First-principles data

Within HISS, Au4 Hf1 Mn1 [C2/m, monoclinic] (+1.5% shear deformation between [010] and [100]) is found to have a net magnetic moment μ of 0.78 μ_B/atom.

Cs1 Ge1 P1 [P3m1, trigonal] was studied in PBEsol (remark: doubtful: two programs disagree under PBEsol), where its lowest zone-center optical phonon frequency (negative if imaginary) equals 71.28 cm^-1.

Within PET-OMat-S (machine-learned potential), Be2 Se3 Zn1 [Cc, monoclinic] (+2.4% (001) biaxial strain) is found to have a mean atomic volume of 20.0 Å³/atom.

Within HSE06, CaMgSeS [Amm2] (-2.4% uniaxial strain along [010]) is found to have a computed band gap of 3.61 eV.